Simulation summary

When LuThAl6 (space group P-6m2, hexagonal) is calculated with r2SCAN (remark: doubtful), the energy of mixing from ThAl3 and LuAl3 in the P63/mmc structure is 19.56 meV/atom.